{"formula": "Ag (111) [Fm3̄m] on TeO₃ (011̄2) [R3̄c], lattice match 4", "xc": "r2SCAN+rVV10", "shortest distance across [Å]": 2.13, "interface dipole [eV]": -4.67}
{"formula": "Fm-3m Au(111) on I41/a SrMoO4(112)", "xc": "r2SCAN+rVV10", "shortest distance across [Å]": 2.27, "interface dipole [eV]": 0.433}